Calculated properties

With r2SCAN with hybrid band edges, we obtain for a-Ge0.6Sc0.4O1.8/GaN (remark: a learned potential made the glass) a valence band offset (barrier for holes) of 1.40 eV.
With r2SCAN+rVV10, we obtain for Ir(111) on top of ilmenite-structured ZnTiO3(10−14) an interfacial distance of 1.58 Å.
Calculations on Si3Ge(110) [P-4m2] [diamond structure (100)] covered by NdN(100) [Fm-3m] with r2SCAN+rVV10 with HSE06 band edges (remark: 4f levels left out) yield a VBO (NdN relative to Si3Ge) of -0.0385 eV and a CBO (NdN relative to Si3Ge) of -0.368 eV.
Calculations on K2SiF6(111) [Fm-3m] covered by MoS2(0001) [P6_3/mmc] with r2SCAN+rVV10 with HSE06 band edges yield a VBO (MoS2 relative to K2SiF6) of 3.96 eV and a CBO (MoS2 relative to K2SiF6) of -4.80 eV.